DFT results

r2SCAN+rVV10 run on SmHfF7 (P21), temperature: 300 finished: lattice thermal conductivity κL in the c direction at 300 K from the phonon BTE with the r2SCAN functional = 1.05 W/mK